Simulation summary

r²SCAN with a full core hole gives an O atom (neighbours Zn at 1.85 Å (which has 3 O), Ga at 1.92 Å (4 O), Zn at 2.14 Å (4 O), In at 2.41 Å (6 O); 1.92 Å from the defect) at an O vacancy (charge +2; the missing O was bonded to 1 Ga and 2 Zn; nearest metals Zn at 2.0 Å, Zn at 2.0 Å, Ga at 2.6 Å, Ga at 2.9 Å and In at 3.7 Å) in a-InGaZnO₄ (1 eV broadening, energy scale calibrated to ZnO's measured peak) (remark: such values missed their lab check; a learned potential made the glass; includes a lasting rearrangement of the glass) an O K-edge onset energy (σ = 0.25 Mb) of 531.92 eV, an O K-edge XAS intensity-weighted average energy (IWAE, 528–548 eV) of 538.80 eV, an oxygen K-edge absorption peak energy (1st of 3 peaks) of 533.3 eV, an O K-edge XAS peak position (peak 2 of 3) of 537.6 eV and an energy of the 3rd of 3 absorption maxima at the oxygen K edge of 543.2 eV. LAK with a full core hole on r²SCAN geometries predicts that an O atom (neighbours In at 2.09 Å (which has 6 O), In at 2.14 Å (5 O), In at 2.17 Å (6 O), In at 2.20 Å (5 O); 3.01 Å from the defect) at an O vacancy (charge 0; the missing O was bonded to 4 In; nearest metals In at 1.6 Å, In at 1.8 Å, In at 2.2 Å, In at 2.5 Å and In at 3.6 Å) in a-In₂O₃ (1 eV broadening, energy scale calibrated to ZnO's measured peak) (remark: such values missed their lab check; a learned potential made the glass) has an O K-edge onset energy (σ = 0.25 Mb) of 531.53 eV, an O K-edge XAS intensity-weighted average energy (IWAE, 528–548 eV) of 538.62 eV, an oxygen K-edge absorption peak energy (1st of 3 peaks) of 533.7 eV, an O K-edge XAS peak position (peak 2 of 3) of 538.4 eV and an energy of the 3rd of 3 absorption maxima at the oxygen K edge of 545.6 eV. LAK with a full core hole on r²SCAN geometries predicts that an O atom (neighbours In at 2.07 Å (which has 5 O), In at 2.12 Å (6 O), In at 2.23 Å (5 O), In at 2.28 Å (5 O); 2.43 Å from the defect) at an O vacancy (charge +2; the missing O was bonded to 3 In; nearest metals In at 2.1 Å, In at 2.4 Å, In at 2.5 Å, Ga at 3.1 Å and Zn at 3.5 Å) in amorphous indium gallium zinc oxide with an atomic ratio of In:Ga:Zn = 5:1:3 (1 eV broadening, energy scale calibrated to ZnO's measured peak) (remark: such values missed their lab check; a learned potential made the glass) has an O K-edge onset energy (σ = 0.25 Mb) of 531.42 eV, an O K-edge XAS intensity-weighted average energy (IWAE, 528–548 eV) of 538.72 eV, an oxygen K-edge absorption peak energy (1st of 4 peaks) of 532.6 eV, an O K-edge XAS peak position (peak 2 of 4) of 537.5 eV, an energy of the 3rd of 4 absorption maxima at the oxygen K edge of 540.7 eV and a photon energy of the 4th of 4 absorption maxima at the oxygen K edge of 546.9 eV. LAK with a full core hole on r²SCAN geometries gives an O atom (neighbours Ga at 1.90 Å (which has 4 O), Zn at 1.99 Å (4 O), Zn at 2.02 Å (4 O), Zn at 2.10 Å (5 O)) in amorphous In-Ga-Zn oxide (In:Ga:Zn = 1:3:6) (defect-free, quenched sample 4, 1 eV broadening, energy scale calibrated to ZnO's measured peak) (remark: such values missed their lab check; a learned potential made the glass) an O K-edge onset energy (σ = 0.25 Mb) of 532.27 eV, an O K-edge XAS intensity-weighted average energy (IWAE, 528–548 eV) of 538.66 eV, an oxygen K-edge absorption peak energy (1st of 3 peaks) of 534.9 eV, an O K-edge XAS peak position (peak 2 of 3) of 538.0 eV and an energy of the 3rd of 3 absorption maxima at the oxygen K edge of 542.2 eV. LAK with a full core hole on r²SCAN geometries predicts that an O atom (neighbours Ga at 1.90 Å (which has 5 O), In at 2.04 Å (5 O), In at 2.20 Å (6 O)) in amorphous indium gallium zinc oxide with an atomic ratio of In:Ga:Zn = 3:1:2 (defect-free, quenched sample 2, 1 eV broadening, energy scale calibrated to ZnO's measured peak) (remark: such values missed their lab check; a learned potential made the glass) has an O K-edge onset energy (σ = 0.25 Mb) of 531.57 eV, an O K-edge XAS intensity-weighted average energy (IWAE, 528–548 eV) of 538.11 eV, an oxygen K-edge absorption peak energy (1st of 3 peaks) of 534.1 eV, an O K-edge XAS peak position (peak 2 of 3) of 537.2 eV and an energy of the 3rd of 3 absorption maxima at the oxygen K edge of 541.3 eV. LAK with a full core hole on r²SCAN geometries gives an O atom (neighbours Ga at 1.89 Å (which has 4 O), Zn at 2.03 Å (4 O), Ga at 2.15 Å (5 O), In at 2.17 Å (5 O)) in amorphous indium gallium zinc oxide with an atomic ratio of In:Ga:Zn = 1:1:4 (defect-free, quenched sample 3, 1 eV broadening, energy scale calibrated to ZnO's measured peak) (remark: such values missed their lab check; a learned potential made the glass) an O K-edge onset energy (σ = 0.25 Mb) of 532.31 eV, an O K-edge XAS intensity-weighted average energy (IWAE, 528–548 eV) of 538.73 eV, an oxygen K-edge absorption peak energy (1st of 3 peaks) of 534.7 eV, an O K-edge XAS peak position (peak 2 of 3) of 540.2 eV and an energy of the 3rd of 3 absorption maxima at the oxygen K edge of 544.3 eV. LAK with a full core hole on r²SCAN geometries predicts that an O atom (neighbours Zn at 1.94 Å (which has 4 O), In at 2.05 Å (5 O), In at 2.16 Å (5 O)) in amorphous indium gallium zinc oxide with an atomic ratio of In:Ga:Zn = 4:2:3 (defect-free, quenched sample 1, 1 eV broadening, energy scale calibrated to ZnO's measured peak) (remark: such values missed their lab check; a learned potential made the glass) has an O K-edge onset energy (σ = 0.25 Mb) of 531.43 eV, an O K-edge XAS intensity-weighted average energy (IWAE, 528–548 eV) of 538.29 eV, an oxygen K-edge absorption peak energy (1st of 4 peaks) of 533.1 eV, an O K-edge XAS peak position (peak 2 of 4) of 535.2 eV, an energy of the 3rd of 4 absorption maxima at the oxygen K edge of 537.7 eV and a photon energy of the 4th of 4 absorption maxima at the oxygen K edge of 544.3 eV. LAK with a full core hole on r²SCAN geometries predicts that an O atom (neighbours In at 2.08 Å (which has 5 O), In at 2.08 Å (5 O), In at 2.13 Å (6 O)) in non-crystalline In-Ga oxide of metal composition In:Ga = 3:1 (defect-free, quenched sample 2, 1 eV broadening, energy scale calibrated to ZnO's measured peak) (remark: such values missed their lab check; a learned potential made the glass) has an O K-edge onset energy (σ = 0.25 Mb) of 531.25 eV, an O K-edge XAS intensity-weighted average energy (IWAE, 528–548 eV) of 538.39 eV, an oxygen K-edge absorption peak energy (1st of 3 peaks) of 532.8 eV, an O K-edge XAS peak position (peak 2 of 3) of 539.6 eV and an energy of the 3rd of 3 absorption maxima at the oxygen K edge of 543.7 eV. r²SCAN with half a core hole predicts that an O atom (neighbours Zn at 1.90 Å (which has 4 O), Zn at 1.96 Å (4 O), In at 2.18 Å (5 O), In at 2.44 Å (6 O); 1.56 Å from the defect) at an O vacancy (charge +2; the missing O was bonded to 3 In and 2 Zn; nearest metals In at 2.0 Å, In at 2.4 Å, Zn at 2.5 Å, Zn at 2.7 Å and In at 2.7 Å) in non-crystalline In-Zn oxide of metal composition In:Zn = 1:1 (1 eV broadening, energy scale calibrated to ZnO's measured peak) (remark: such values missed their lab check; a learned potential made the glass) has an O K-edge onset energy (σ = 0.25 Mb) of 531.54 eV, an O K-edge XAS intensity-weighted average energy (IWAE, 528–548 eV) of 538.45 eV, an oxygen K-edge absorption peak energy (1st of 2 peaks) of 533.2 eV and an O K-edge XAS peak position (peak 2 of 2) of 537.4 eV. r²SCAN with a full core hole predicts that an O atom (neighbours In at 2.04 Å (which has 5 O), In at 2.07 Å (6 O), In at 2.14 Å (6 O), In at 2.45 Å (7 O)) in amorphous indium gallium zinc oxide with an atomic ratio of In:Ga:Zn = 10:1:1 (defect-free, quenched sample 4, rearranged to a lower form, 1 eV broadening, energy scale calibrated to ZnO's measured peak) (remark: such values missed their lab check; a learned potential made the glass) has an O K-edge onset energy (σ = 0.25 Mb) of 531.68 eV, an O K-edge XAS intensity-weighted average energy (IWAE, 528–548 eV) of 538.63 eV, an oxygen K-edge absorption peak energy (1st of 3 peaks) of 533.6 eV, an O K-edge XAS peak position (peak 2 of 3) of 538.4 eV and an energy of the 3rd of 3 absorption maxima at the oxygen K edge of 546.5 eV. r²SCAN with half a core hole predicts that an O atom (neighbours Ga at 1.86 Å (which has 4 O), Ga at 1.87 Å (4 O), Zn at 2.16 Å (4 O), Zn at 2.33 Å (4 O)) in amorphous indium gallium zinc oxide with an atomic ratio of In:Ga:Zn = 1:3:2 (defect-free, quenched sample 2, rearranged to a lower form, 1 eV broadening, energy scale calibrated to ZnO's measured peak) (remark: such values missed their lab check; a learned potential made the glass) has an O K-edge onset energy (σ = 0.25 Mb) of 532.84 eV, an O K-edge XAS intensity-weighted average energy (IWAE, 528–548 eV) of 538.94 eV, an oxygen K-edge absorption peak energy (1st of 3 peaks) of 535.0 eV, an O K-edge XAS peak position (peak 2 of 3) of 537.3 eV and an energy of the 3rd of 3 absorption maxima at the oxygen K edge of 545.4 eV. LAK with a full core hole on r²SCAN geometries predicts that an O atom (neighbours Zn at 2.05 Å (which has 4 O), In at 2.08 Å (5 O), In at 2.17 Å (6 O), In at 2.18 Å (6 O)) in amorphous indium gallium zinc oxide with an atomic ratio of In:Ga:Zn = 5:1:6 (defect-free, quenched sample 1, 1 eV broadening, energy scale calibrated to ZnO's measured peak) (remark: such values missed their lab check; a learned potential made the glass) has an O K-edge onset energy (σ = 0.25 Mb) of 531.65 eV, an O K-edge XAS intensity-weighted average energy (IWAE, 528–548 eV) of 538.33 eV, an oxygen K-edge absorption peak energy (1st of 2 peaks) of 534.3 eV and an O K-edge XAS peak position (peak 2 of 2) of 537.4 eV. r²SCAN with a full core hole gives an O atom (neighbours Ga at 1.90 Å (which has 5 O), In at 2.12 Å (5 O), In at 2.17 Å (5 O), In at 2.35 Å (5 O); 3.16 Å from the defect) at an O vacancy (charge +2; the missing O was bonded to 2 In and 2 Zn; nearest metals In at 2.0 Å, Zn at 2.4 Å, In at 2.7 Å, Zn at 2.8 Å and In at 3.4 Å) in amorphous indium gallium zinc oxide with an atomic ratio of In:Ga:Zn = 4:1:1 (1 eV broadening, energy scale calibrated to ZnO's measured peak) (remark: such values missed their lab check; a learned potential made the glass; includes a lasting rearrangement of the glass) an O K-edge onset energy (σ = 0.25 Mb) of 531.81 eV, an O K-edge XAS intensity-weighted average energy (IWAE, 528–548 eV) of 538.50 eV, an oxygen K-edge absorption peak energy (1st of 3 peaks) of 534.5 eV, an O K-edge XAS peak position (peak 2 of 3) of 536.6 eV and an energy of the 3rd of 3 absorption maxima at the oxygen K edge of 541.0 eV. LAK with a full core hole on r²SCAN geometries gives an O atom (neighbours Ga at 1.89 Å (which has 5 O), Ga at 1.90 Å (4 O), Ga at 1.93 Å (4 O); 3.84 Å from the defect) at an O vacancy (charge +2; the missing O was bonded to 3 Ga; nearest metals Ga at 1.7 Å, Ga at 2.0 Å, Ga at 2.0 Å, Ga at 3.0 Å and Ga at 3.5 Å) in a-Ga₂O₃ (1 eV broadening, energy scale calibrated to ZnO's measured peak) (remark: such values missed their lab check; a learned potential made the glass; includes a lasting rearrangement of the glass) an O K-edge onset energy (σ = 0.25 Mb) of 532.96 eV, an O K-edge XAS intensity-weighted average energy (IWAE, 528–548 eV) of 538.60 eV, an oxygen K-edge absorption peak energy (1st of 3 peaks) of 534.8 eV, an O K-edge XAS peak position (peak 2 of 3) of 539.2 eV and an energy of the 3rd of 3 absorption maxima at the oxygen K edge of 543.5 eV.